Task: estimate the r²SCAN result for a neutral molybdenum monovacancy (14-fold site) in orthorhombic Fe₃Mo₄ (space group Cmmm) (Fe-rich environment, 42 atoms per supercell) (remark: doubtful: the cells may be in different spin or electronic states, so their differences needn't come from the stated change).
Answer: E_form 2.92 eV

Q: What does LAK give for a neutral magnesium monovacancy in cubic ordered Ba₀.₅Sr₀.₅Mg₂ (space group F4̄3m) (24-site supercell, all Δμ = 0 relative to the elemental phases) (remark: doubtful: it includes the strain energy of another functional's geometry)?
A: The E_form is 0.97 eV.